hexagonal GaZnTa4C2 (space group P-6m2); PET-OMAD-S (machine-learned potential) (remark: without LO-TO splitting); highest phonon wavenumber at q = 0 (without LO–TO splitting): 685 cm-1
hexagonal Zn3Ga2RuLu3 (space group P-62m); PET-OMat-S (machine-learned potential) (remark: without LO-TO splitting); highest phonon wavenumber at q = 0 (without LO–TO splitting): 189 cm-1